DFT results

crystal & symmetry & case & theory & result \\
\hline
Cr4CoBeO8 & #216 & temperature: 300 & r²SCAN+U & share of the heat-carrying phonons' scattering that is by four-phonon collisions at 300 K by the Boltzmann equation in r2SCAN+U 4.0 %; free path beyond which half of the heat is carried at 300 K by the Boltzmann equation in r2SCAN+U 78.0 nm \\
Mn4Sr7O15 & #14 & temperature: 300 & r²SCAN+U & share of the heat-carrying phonons' scattering that is by four-phonon collisions at 300 K by the Boltzmann equation in r2SCAN+U 12.0 %; free path beyond which half of the heat is carried at 300 K by the Boltzmann equation in r2SCAN+U 15.3 nm \\
NiBiO3 & #2 & temperature: 300 & r²SCAN+U & share of the heat-carrying phonons' scattering that is by four-phonon collisions at 300 K by the Boltzmann equation in r2SCAN+U 5.6 %; free path beyond which half of the heat is carried at 300 K by the Boltzmann equation in r2SCAN+U 44.7 nm \\
Na2PbNiO4 & C2/c & temperature: 300 & r²SCAN+U & share of the heat-carrying phonons' scattering that is by four-phonon collisions at 300 K by the Boltzmann equation in r2SCAN+U 3.6 %; free path beyond which half of the heat is carried at 300 K by the Boltzmann equation in r2SCAN+U 82.0 nm \\
BeCuO2 & #131 & temperature: 300, grain: 20 & r²SCAN+U & share of the heat-carrying phonons' scattering that is by four-phonon collisions at 300 K by the Boltzmann equation in r2SCAN+U 4.3 %; free path beyond which half of the heat is carried at 300 K by the Boltzmann equation in r2SCAN+U 64.1 nm \\
MnMg4O5 & #166 & temperature: 300, grain: 20 & r²SCAN+U & share of the heat-carrying phonons' scattering that is by four-phonon collisions at 300 K by the Boltzmann equation in r2SCAN+U 9.3 %; free path beyond which half of the heat is carried at 300 K by the Boltzmann equation in r2SCAN+U 16.1 nm \\
NiHgO2 & #166 & temperature: 300, grain: 50 & r²SCAN+U & share of the heat-carrying phonons' scattering that is by four-phonon collisions at 300 K by the Boltzmann equation in r2SCAN+U 9.0 %; free path beyond which half of the heat is carried at 300 K by the Boltzmann equation in r2SCAN+U 61.6 nm; share of the lattice thermal conductivity in r2SCAN+U at 300 K that is left in grains of 50 nm 47 % \\
NiAl2O4 & Imma & temperature: 300 & r²SCAN+U & share of the heat-carrying phonons' scattering that is by four-phonon collisions at 300 K by the Boltzmann equation in r2SCAN+U 2.0 %; free path beyond which half of the heat is carried at 300 K by the Boltzmann equation in r2SCAN+U 131.4 nm \\
FeSbO4 & #65 & temperature: 300 & r²SCAN+U & share of the heat-carrying phonons' scattering that is by four-phonon collisions at 300 K by the Boltzmann equation in r2SCAN+U 4.0 %; free path beyond which half of the heat is carried at 300 K by the Boltzmann equation in r2SCAN+U 57.7 nm \\
AlCrMoO6 & P42nm & temperature: 300 & r²SCAN+U & share of the heat-carrying phonons' scattering that is by four-phonon collisions at 300 K by the Boltzmann equation in r2SCAN+U 3.1 %; free path beyond which half of the heat is carried at 300 K by the Boltzmann equation in r2SCAN+U 57.3 nm; rise in the lattice thermal conductivity in r2SCAN+U at 300 K with one isotope of each element 2.6 % \\
AlCrB2O6 & #148 & temperature: 300 & r²SCAN+U & share of the heat-carrying phonons' scattering that is by four-phonon collisions at 300 K by the Boltzmann equation in r2SCAN+U 2.4 %; free path beyond which half of the heat is carried at 300 K by the Boltzmann equation in r2SCAN+U 57.9 nm \\
AlIr5V6O24 & Imm2 & temperature: 300, grain: 50 & r²SCAN+U & share of the heat-carrying phonons' scattering that is by four-phonon collisions at 300 K by the Boltzmann equation in r2SCAN+U 2.4 %; free path beyond which half of the heat is carried at 300 K by the Boltzmann equation in r2SCAN+U 179.0 nm \\
NiMg4O5 & #166 & temperature: 300 & r²SCAN+U & share of the heat-carrying phonons' scattering that is by four-phonon collisions at 300 K by the Boltzmann equation in r2SCAN+U 7.4 %; free path beyond which half of the heat is carried at 300 K by the Boltzmann equation in r2SCAN+U 22.0 nm; rise in the lattice thermal conductivity in r2SCAN+U at 300 K with one isotope of each element 8.0 % \\
Cu2Pd3O5 & Cccm & temperature: 300 & r²SCAN+U & share of the heat-carrying phonons' scattering that is by four-phonon collisions at 300 K by the Boltzmann equation in r2SCAN+U 10.1 %; free path beyond which half of the heat is carried at 300 K by the Boltzmann equation in r2SCAN+U 172.8 nm; rise in the lattice thermal conductivity in r2SCAN+U at 300 K with one isotope of each element 6.5 % \\
Ta2Ni12Mg7Li6O27 & #164 & temperature: 300 & r²SCAN+U & share of the heat-carrying phonons' scattering that is by four-phonon collisions at 300 K by the Boltzmann equation in r2SCAN+U 3.3 %; free path beyond which half of the heat is carried at 300 K by the Boltzmann equation in r2SCAN+U 91.8 nm \\
CuLiO2 & #176 & temperature: 300 & r²SCAN+U & share of the heat-carrying phonons' scattering that is by four-phonon collisions at 300 K by the Boltzmann equation in r2SCAN+U 9.7 %; free path beyond which half of the heat is carried at 300 K by the Boltzmann equation in r2SCAN+U 52.1 nm \\
VMg3O4 & #139 & temperature: 300 & r²SCAN+U & share of the heat-carrying phonons' scattering that is by four-phonon collisions at 300 K by the Boltzmann equation in r2SCAN+U 6.9 %; free path beyond which half of the heat is carried at 300 K by the Boltzmann equation in r2SCAN+U 92.3 nm \\
layered LiCrO2 & R-3m & temperature: 300, grain: 20 & r²SCAN+U & share of the heat-carrying phonons' scattering that is by four-phonon collisions at 300 K by the Boltzmann equation in r2SCAN+U 16.5 %; free path beyond which half of the heat is carried at 300 K by the Boltzmann equation in r2SCAN+U 17.6 nm \\
ReNiAgCaO6 & #4 & temperature: 300 & r²SCAN+U & share of the heat-carrying phonons' scattering that is by four-phonon collisions at 300 K by the Boltzmann equation in r2SCAN+U 6.0 %; free path beyond which half of the heat is carried at 300 K by the Boltzmann equation in r2SCAN+U 42.7 nm \\
V3B2O6 & #58 & temperature: 300 & r²SCAN+U & share of the heat-carrying phonons' scattering that is by four-phonon collisions at 300 K by the Boltzmann equation in r2SCAN+U 5.1 %; free path beyond which half of the heat is carried at 300 K by the Boltzmann equation in r2SCAN+U 69.0 nm \\
MoCoTeO6 & #18 & - & r²SCAN+U+rVV10 & share of the heat-carrying phonons' scattering that is by four-phonon collisions at 300 K by the Boltzmann equation in r2SCAN+U 10.0 %; free path beyond which half of the heat is carried at 300 K by the Boltzmann equation in r2SCAN+U 12.8 nm \\
ScMoB2O6 & #148 & temperature: 300 & r²SCAN+U & share of the heat-carrying phonons' scattering that is by four-phonon collisions at 300 K by the Boltzmann equation in r2SCAN+U 3.4 %; free path beyond which half of the heat is carried at 300 K by the Boltzmann equation in r2SCAN+U 58.9 nm \\
Ni2O3 & #10 & temperature: 300 & r²SCAN+U & share of the heat-carrying phonons' scattering that is by four-phonon collisions at 300 K by the Boltzmann equation in r2SCAN+U 3.2 %; free path beyond which half of the heat is carried at 300 K by the Boltzmann equation in r2SCAN+U 44.1 nm \\
Ni2SiO4 & Fd-3m & temperature: 300 & r²SCAN+U+rVV10 & share of the heat-carrying phonons' scattering that is by four-phonon collisions at 300 K by the Boltzmann equation in r2SCAN+U 2.9 %; free path beyond which half of the heat is carried at 300 K by the Boltzmann equation in r2SCAN+U 130.6 nm \\